Q: What does HSE06 give for the (11-20) face of CdSnO3 (R3c, rhombohedral) (11.1 Å film)?
A: The electron affinity is 5.24 eV.

Task: estimate the r²SCAN result for the (001) surface of La2Se3 (P21/m) (8.4 Å film).
Answer: electron affinity 2.68 eV

Q: What does revTPSS give for the (100) surface of Si (P21/m) (14.2 Å film, hydrogen-capped)?
A: The electron affinity is 4.17 eV.

Task: estimate the SG4 result for the (11-20) face of AlB3As4 (R3m, rhombohedral) (8.7 Å film).
Answer: electron affinity 4.56 eV

Task: estimate the LDA result for the (11-20) face of Sn5STe4 (R-3m, rhombohedral) (4.4 Å film).
Answer: electron affinity 4.03 eV

Task: estimate the AM05 result for the (0 1 0) face of Cd5Se3Te2 (R3m, rhombohedral) (4.4 Å film).
Answer: electron affinity 3.28 eV

Task: estimate the PBEsol result for the (100) surface of MgCdS2 (Pna21) (3.5 Å film).
Answer: electron affinity 3.32 eV

Task: estimate the r2SCAN+D3(BJ) result for a sheet of Ti2Sn3S4Se6 (Cm) (2 layers) (remark: doubtful).
Answer: electron affinity 5.57 eV

Q: What does HSE06 give for the (11-20) face of CdSnS2 (P6_3mc, hexagonal) (4.0 Å film)?
A: The electron affinity is 3.00 eV.

Q: What does MGGAC give for a sheet of ThSe2Cl2 (C2/m) (1 layer)?
A: The electron affinity is 3.93 eV.

Q: What does HISS+SOC give for the (1 0 1) face of Rb2TeO2F4 (I4/m, tetragonal) (20.4 Å film)?
A: The electron affinity is 1.96 eV.

Q: What does SCAN give for the (11-20) face of Ge2SeTe (R3m, rhombohedral) (8.2 Å film)?
A: The electron affinity is 4.14 eV.